1. Pd4Cu3As [I4/mmm], V_As^0 defect, 32-atom cell, chemical potentials of the pure elements: HSE06 (remark: doubtful: it includes the strain energy of another functional's geometry) formation enthalpy 1.59 eV
2. TiNbMo6 [Amm2], V_Mo^0 defect (site 1 of 4), 32-atom cell, chemical potentials of the pure elements: PET-MAD-S 1.6 (machine-learned potential) formation enthalpy 4.28 eV
3. Zr8C4O [P-4m2], Zr_i^0 defect, 26-atom cell, chemical potentials of the pure elements: r2SCAN+rVV10 formation enthalpy 5.23 eV
4. MgSnZn2O4 [Cm], neutral Zn vacancy (site 1 of 2), 32-atom cell, from the pure elements: PET-OMat-S+D3(BJ) (machine-learned potential) formation enthalpy 1.52 eV
5. Y2Rh3PdIn2 [P3m1], In_Y^0 defect (next to 6 In, 3 Pd and 5 Rh), 32-atom cell, chemical potentials of the pure elements: HSE06 (remark: doubtful: it includes the strain energy of another functional's geometry) formation enthalpy 1.47 eV
6. Nb3MoS7Se [R3m], Se_i^0 defect, 36-atom cell, chemical potentials of the pure elements: rVV10 (remark: doubtful: the cells may differ in a second way, such as a distortion that only some of them made, so their differences needn't come from the stated change) formation enthalpy 2.16 eV
7. Y6NiIn2 [P-62m], V_Y^0 defect (14-fold site), 27-atom cell, chemical potentials of the pure elements: LDA (remark: doubtful: it includes the strain energy of another functional's geometry) formation enthalpy 2.54 eV
8. BaOs4Sb12 skutterudite, V_Sb^0 defect, 34-atom cell, chemical potentials of the pure elements: PET-OMAD-S (machine-learned potential) formation enthalpy 3.06 eV
9. La6PtSe3S2 [P-1], neutral Pt-on-S antisite, 36-atom cell, from the pure elements: vdW-DF-cx (remark: doubtful: it includes the strain energy of another functional's geometry) formation enthalpy 3.01 eV
10. Cs5CuO2Te [P4/mmm], neutral Cu vacancy, 36-atom cell, from the pure elements: MACE-MPA-0+D3(BJ) (machine-learned potential) formation enthalpy 1.41 eV
11. TaNb2CN2 [P3m1], V_C^0 defect (site 1 of 2), 48-atom cell, chemical potentials of the pure elements: r2SCAN-L (remark: doubtful: it includes the strain energy of another functional's geometry) formation enthalpy 1.69 eV
12. ScFe4Si2 [P42/mnm], V_Sc^0 defect, 28-atom cell, chemical potentials of the pure elements: PBEsol formation enthalpy 4.28 eV